DFT results

TPSSh gives Hg5MgS3Te3 in P3m1 a calculated energy band gap of 0.00 eV.
r²SCAN predicts that SnGeSeTe in Pmmm (at p = 2 GPa) has a R at 589 nm of 69.56 %, an optical constant n at 589 nm of 3.838, an extinction coefficient k at 589 nm of 5.199, an optical constant n at 193 nm of 1.229 and an extinction coefficient k at 193 nm of 1.430.
SCAN+rVV10 predicts that TiTe3 in P4/mmm has a ΔEf of -0.19 eV/atom.
PBEsol gives CrZrSi4C6 in Pmm2 an electronic DOS in a window of about ±0.4 eV centered on the Fermi energy of 0.245 states/eV per atom, a spin polarisation in the vicinity of the Fermi level of 1.84 % and a largest single-site spin moment (m_max) of 0.274 μB.